Calculated properties

formula & symmetry & case & theory & result \\
\hline
Ti3SeCl7 & #143 & at 600 K & r²SCAN+U+rVV10 & median group velocity of heat-carrying phonons along the direction of lowest thermal conductivity 1.4 km s⁻¹; median relaxation time τ of the heat carriers in the most thermally resistive direction 7.1 ps \\
FeP3O11 & #15 & at 600 K & r²SCAN+U & median group velocity of heat-carrying phonons along the direction of lowest thermal conductivity 1.4 km s⁻¹; median relaxation time τ of the heat carriers in the most thermally resistive direction 2.0 ps \\
Ga2Se2S & Imm2 & at 600 K & r²SCAN+rVV10 & median v_g of heat-carrying phonons along the κ_max direction 1.7 km s⁻¹; median relaxation time τ of the heat carriers in the direction of maximum thermal conductivity 11 ps \\
CaLu2O4 & #62 & at 300 K & DFT (r2SCAN) & median group velocity of heat-carrying phonons along the direction of lowest thermal conductivity 2.1 km s⁻¹; median relaxation time τ of the heat carriers in the most thermally resistive direction 15 ps \\
LiLa2VO6 & #2 & at 600 K & DFT (r2SCAN) & median group velocity of heat-carrying phonons along the direction of lowest thermal conductivity 2.0 km s⁻¹; median relaxation time τ of the heat carriers in the most thermally resistive direction 4.7 ps \\
MgSiO3 post-perovskite & - & at 300 K & DFT (r2SCAN) & median v_g of heat-carrying phonons along the κ_max direction 4.7 km s⁻¹; median relaxation time τ of the heat carriers in the direction of maximum thermal conductivity 1.7 ps \\
Si2Te & #63 & at 600 K & r²SCAN+rVV10 & median v_g of heat-carrying phonons along the κ_max direction 2.4 km s⁻¹; median relaxation time τ of the heat carriers in the direction of maximum thermal conductivity 3.7 ps \\
W3MoTe6Se2 & #187 & at 300 K & r²SCAN+rVV10 & median group velocity of heat-carrying phonons along the direction of lowest thermal conductivity 1.2 km s⁻¹; median relaxation time τ of the heat carriers in the most thermally resistive direction 160 ps \\
FeV(PO4)2F2 & #2 & at 600 K & r²SCAN+U & median v_g of heat-carrying phonons along the κ_max direction 2.9 km s⁻¹; median relaxation time τ of the heat carriers in the direction of maximum thermal conductivity 2.4 ps \\
La2Zn2SbAsO2 & #99 & at 300 K & DFT (r2SCAN) & median group velocity of heat-carrying phonons along the direction of lowest thermal conductivity 1.6 km s⁻¹; median relaxation time τ of the heat carriers in the most thermally resistive direction 31 ps \\
Ca2Ga2O2Se3 & #164 & at 600 K & r²SCAN+rVV10 & median group velocity of heat-carrying phonons along the direction of lowest thermal conductivity 1.2 km s⁻¹; median relaxation time τ of the heat carriers in the most thermally resistive direction 41 ps \\
CdAl4As4S & R3m & at 300 K & DFT (r2SCAN) & median group velocity of heat-carrying phonons along the direction of lowest thermal conductivity 2.3 km s⁻¹; median relaxation time τ of the heat carriers in the most thermally resistive direction 130 ps \\
CsFe2Se3 & #63 & at 300 K & r²SCAN+rVV10 & median v_g of heat-carrying phonons along the κ_max direction 1.2 km s⁻¹; median relaxation time τ of the heat carriers in the direction of maximum thermal conductivity 5.2 ps \\
BiGaAl2S6 & #15 & at 300 K & r²SCAN+rVV10 & median group velocity of heat-carrying phonons along the direction of lowest thermal conductivity 0.83 km s⁻¹; median relaxation time τ of the heat carriers in the most thermally resistive direction 16 ps \\
YPS & #62 & at 300 K & DFT (r2SCAN) & median group velocity of heat-carrying phonons along the direction of lowest thermal conductivity 2.3 km s⁻¹; median relaxation time τ of the heat carriers in the most thermally resistive direction 12 ps \\
BaMn(PO4)2 & #12 & at 300 K & r²SCAN+U & median v_g of heat-carrying phonons along the κ_max direction 2.3 km s⁻¹; median relaxation time τ of the heat carriers in the direction of maximum thermal conductivity 1.3 ps \\
As2Te5 & #12 & at 300 K & r²SCAN+rVV10 & median v_g of heat-carrying phonons along the κ_max direction 1.4 km s⁻¹; median relaxation time τ of the heat carriers in the direction of maximum thermal conductivity 6.1 ps \\
HoSI & #59 & at 300 K & r²SCAN+rVV10 & median v_g of heat-carrying phonons along the κ_max direction 1.3 km s⁻¹; median relaxation time τ of the heat carriers in the direction of maximum thermal conductivity 10 ps \\
PbTiO3 & #148 & at 300 K & r²SCAN+rVV10 & median v_g of heat-carrying phonons along the κ_max direction 1.9 km s⁻¹; median relaxation time τ of the heat carriers in the direction of maximum thermal conductivity 15 ps \\
Ba2PCl & #166 & at 300 K & r²SCAN+rVV10 & median group velocity of heat-carrying phonons along the direction of lowest thermal conductivity 0.98 km s⁻¹; median relaxation time τ of the heat carriers in the most thermally resistive direction 9.4 ps \\
SrAl2S4 & #66 & at 600 K & DFT (r2SCAN) & median group velocity of heat-carrying phonons along the direction of lowest thermal conductivity 2.1 km s⁻¹; median relaxation time τ of the heat carriers in the most thermally resistive direction 4.5 ps \\
InIrSe3 & #12 & at 300 K & DFT (r2SCAN) & median v_g of heat-carrying phonons along the κ_max direction 1.7 km s⁻¹; median relaxation time τ of the heat carriers in the direction of maximum thermal conductivity 57 ps \\
AgMgCrF6 & #163 & at 600 K & r²SCAN+U & median group velocity of heat-carrying phonons along the direction of lowest thermal conductivity 1.4 km s⁻¹; median relaxation time τ of the heat carriers in the most thermally resistive direction 2.1 ps \\
YIn3S6 & #11 & at 300 K & DFT (r2SCAN) & median v_g of heat-carrying phonons along the κ_max direction 1.6 km s⁻¹; median relaxation time τ of the heat carriers in the direction of maximum thermal conductivity 5.0 ps \\
Hg2GeO4 & #70 & at 300 K & r²SCAN+rVV10 & median v_g of heat-carrying phonons along the κ_max direction 1.7 km s⁻¹; median relaxation time τ of the heat carriers in the direction of maximum thermal conductivity 9.2 ps \\
Cs2Mo3O9(SeO3) & #173 & at 300 K & DFT (r2SCAN) & median group velocity of heat-carrying phonons along the direction of lowest thermal conductivity 1.5 km s⁻¹; median relaxation time τ of the heat carriers in the most thermally resistive direction 9.2 ps \\
Ga4TeSe3 & #186 & at 600 K & r²SCAN+rVV10 & median v_g of heat-carrying phonons along the κ_max direction 1.6 km s⁻¹; median relaxation time τ of the heat carriers in the direction of maximum thermal conductivity 19 ps \\
CaGeSeO6 & #149 & at 600 K & DFT (r2SCAN) & median v_g of heat-carrying phonons along the κ_max direction 3.1 km s⁻¹; median relaxation time τ of the heat carriers in the direction of maximum thermal conductivity 4.1 ps \\
RbMnP & #129 & at 300 K & r²SCAN+rVV10 & median group velocity of heat-carrying phonons along the direction of lowest thermal conductivity 0.95 km s⁻¹; median relaxation time τ of the heat carriers in the most thermally resistive direction 30 ps \\
PdCuAsO & #129 & at 300 K & DFT (r2SCAN) & median v_g of heat-carrying phonons along the κ_max direction 2.4 km s⁻¹; median relaxation time τ of the heat carriers in the direction of maximum thermal conductivity 3.6 ps \\
CaZrO3 & #63 & at 600 K & DFT (r2SCAN) & median group velocity of heat-carrying phonons along the direction of lowest thermal conductivity 2.4 km s⁻¹; median relaxation time τ of the heat carriers in the most thermally resistive direction 1.8 ps \\
GaSiAsSe & #156 & at 600 K & r²SCAN+rVV10 & median v_g of heat-carrying phonons along the κ_max direction 2.2 km s⁻¹; median relaxation time τ of the heat carriers in the direction of maximum thermal conductivity 21 ps \\